Relaxed structures from a DFT study of N2 adsorbed on 4H-SiC(0001), with one H on each top Si atom

They can include metastable forms and reference structures, such as a clean host or a free molecule. Learned potentials proposed many of the starting structures, and made any amorphous part.

A slab (C48H24N2Si48), relaxed in r2SCAN+rVV10 with the first 36 atoms held:
122
Lattice="10.6518 0 0 -5.3259 9.2248 0 0 0 28" pbc="T T F"
H 0 0 5
H 5.326 0 5
H 2.663 1.537 5
H 7.989 1.537 5
H 0 3.075 5
H 5.326 3.075 5
H -2.663 4.612 5
H 2.663 4.612 5
H 0 6.15 5
H 5.326 6.15 5
H -2.663 7.687 5
H 2.663 7.687 5
C 0 0 6.098
C 5.326 0 6.098
C 2.663 1.537 6.098
C 7.989 1.537 6.098
C 0 3.075 6.098
C 5.326 3.075 6.098
C -2.663 4.612 6.098
C 2.663 4.612 6.098
C 0 6.15 6.098
C 5.326 6.15 6.098
C -2.663 7.687 6.098
C 2.663 7.687 6.098
Si 3.551 0 6.729
Si 8.877 0 6.729
Si 0.888 1.537 6.729
Si 6.213 1.537 6.729
Si -1.775 3.075 6.729
Si 3.551 3.075 6.729
Si 0.888 4.612 6.729
Si 6.213 4.612 6.729
Si -1.775 6.15 6.729
Si 3.551 6.15 6.729
Si -4.438 7.687 6.729
Si 0.888 7.687 6.729
C 3.551 0 8.617
C 8.877 0 8.617
C 0.888 1.537 8.617
C 6.214 1.537 8.617
C -1.775 3.075 8.617
C 3.551 3.075 8.617
C 0.888 4.612 8.617
C 6.214 4.612 8.617
C -1.775 6.15 8.617
C 3.551 6.15 8.617
C -4.438 7.687 8.617
C 0.888 7.687 8.617
Si 0 0 9.246
Si 5.326 0 9.246
Si 2.663 1.537 9.246
Si 7.989 1.537 9.246
Si 0 3.075 9.246
Si 5.326 3.075 9.246
Si -2.663 4.612 9.246
Si 2.663 4.612 9.246
Si 0 6.15 9.246
Si 5.326 6.15 9.246
Si -2.663 7.687 9.246
Si 2.663 7.687 9.246
C 0 0 11.129
C 5.326 0 11.129
C 2.663 1.537 11.129
C 7.989 1.538 11.129
C 0 3.075 11.129
C 5.326 3.075 11.13
C -2.663 4.612 11.129
C 2.663 4.612 11.129
C 0 6.15 11.129
C 5.326 6.15 11.129
C -2.663 7.687 11.129
C 2.663 7.687 11.129
Si 1.776 0 11.764
Si 7.101 0 11.764
Si -0.887 1.538 11.764
Si 4.439 1.537 11.764
Si 1.776 3.075 11.764
Si 7.101 3.075 11.764
Si -0.887 4.612 11.763
Si 4.439 4.612 11.764
Si -3.55 6.15 11.764
Si 1.776 6.15 11.763
Si -0.887 7.687 11.764
Si 4.439 7.687 11.763
C 1.776 0 13.656
C 7.102 0 13.656
C -0.887 1.538 13.656
C 4.439 1.537 13.657
C 1.775 3.075 13.656
C 7.101 3.075 13.656
C -0.888 4.612 13.655
C 4.439 4.612 13.656
C -3.551 6.15 13.656
C 1.776 6.15 13.655
C -0.887 7.687 13.656
C 4.439 7.687 13.655
Si 0 0 14.273
Si 5.327 0 14.274
Si 2.663 1.538 14.273
Si 7.989 1.538 14.273
Si 0 3.075 14.272
Si 5.326 3.075 14.273
Si -2.663 4.612 14.273
Si 2.663 4.613 14.271
Si 0 6.15 14.272
Si 5.326 6.15 14.273
Si -2.663 7.687 14.273
Si 2.663 7.688 14.271
H 0 0 15.763
H 2.663 1.538 15.763
H 7.989 1.537 15.763
H 0.001 3.076 15.763
H 5.326 3.076 15.764
H -2.661 4.612 15.763
H 2.663 4.612 15.761
H -0.001 6.149 15.762
H 5.324 6.151 15.763
H -2.662 7.687 15.764
H 2.665 7.688 15.761
H 0.002 9.223 15.764
N 2.127 5.817 18.533
N 1.473 6.69 18.471
